Simulation summary

According to PET-OMat-S (machine-learned potential), WTeO6 (No. 148) (biaxial ε_∥ = +1%, (0001) plane) has a V/N of 13.1 Å^3/atom. According to revPBE, Ba3Sr3Mn2N6 (No. 174) (biaxial ε_∥ = +1.5%, (0001) plane) has a computed band gap of 0.00 eV. According to DFT-PBEsol, In3Cu5O4 (No. 6) (under 4 GPa) has an a of 5.161 Å, a b of 6.165 Å, a unit-cell parameter c of 5.565 Å, a density of 7.169 g/cc, a ⟨d_NN⟩ of 1.949 Å and a shortest O–neighbor distance in the first coordination shell of 1.820 Å. At the DFT (LDA) level, NbReS2Se2 (P3m1) shows a V/N of 18.5 Å^3/atom.